First-principles data

Compound & Symmetry & Case & Theory & Remark & Result \\
\hline
adsorbed niobium cluster of 3 atoms on the clean W-terminated WC(0001) surface & - & lowest form found, unreacted with the surface & DFT (PBEsol) & the same calculation in r2SCAN+rVV10 missed its lab check; the program warned about an electronic state & E$_{b}$/n relative to isolated gas-phase atoms (positive = bound) 6.95 eV \\
GaN(0001) at θ(Cl) = 0.75 ML with respect to top-layer Ga & - & reaction Ga* + Cl* + H2(g) → GaH* + HCl(g) at a top Ga atom (originally bonded to 3 N and 2 Cl), 1.05 nm² cell & rev-vdW-DF2//r²SCAN+rVV10 & not checked against measurements; the polar slab has an unscreened field & ΔE of ligand uptake 0.86 eV \\
amorphous In-Ga-Zn-O (In:Ga:Zn = 1:4:1) & - & O atom (bonded to 3 Ga at 1.83 to 2.11 Å), defect-free, quenched sample 6 & r²SCAN with semicore states & such values missed their lab check; a learned potential made the glass & ¹⁷O quadrupole coupling constant (C_Q) 4.04 MHz \\
ruthenium aluminide (RuAl) & #221 & substitutional La on the Al site (LaAl) & optB86b-vdW on r²SCAN geometries & not checked against measurements & heat of solution of lanthanum (references: bulk La and bulk Al) 2.68 eV \\